{"formula": "Bi2OS2", "sg": "P4/nmm", "case": "sheet, 2 layers", "xc": "MACE-MPA-0+D3(BJ) (machine-learned potential)", "cleavage energy [J/m2]": 0.83}
{"formula": "Fe2CoAl(110)", "sg": "P4/mmm, #123", "case": "3.8-Å-thick slab", "xc": "PBE", "remark": "doubtful: it includes the strain energy of another functional's geometry", "surface energy [J/m2]": 2.08}
{"formula": "PbZnS2", "sg": "P63mc, #186", "case": "neutral Pb vacancy, cell size N_atoms = 32", "xc": "r2SCAN+rVV10", "remark": "doubtful", "net spin moment of the cell [μB]": 0.298, "largest spin moment on one atom [μB]": 0.020}
{"formula": "In4GaPAs4(100)", "sg": "I-4m2, #119", "case": "8.4-Å-thick slab", "xc": "HSE06", "electron affinity [eV]": 3.71}
{"formula": "Bi3SbSe2Te4", "sg": "Cm, #8", "xc": "SevenNet-0+D3(BJ) (machine-learned potential)", "remark": "without LO-TO splitting", "top optical phonon [cm-1]": 162}
{"formula": "TiMoAl6(010)", "sg": "C2/m, #12", "case": "9.5-Å-thick slab", "xc": "PBE", "density of states within about 0.2 eV of the Fermi level [states/eV per atom]": 0.556}
{"formula": "Ti6CP5", "sg": "P2/m, #10", "case": "O atom occupying a P lattice site (site 2 of 3), 20% O-doped", "xc": "r2SCAN", "density of states within about 0.4 eV of the Fermi level [states/eV per atom]": 0.542}
{"formula": "NiAl", "case": "thin film exposing the (110) face, ca. 8 Å thick, outermost aluminum exchanged for silicon", "xc": "PBEsol", "mean distance to the nearest neighbour [Å]": 2.410, "height between the outermost atoms [Å]": 5.952, "distance from a replaced site to the nearest atom of the rest of the film [Å]": 2.383}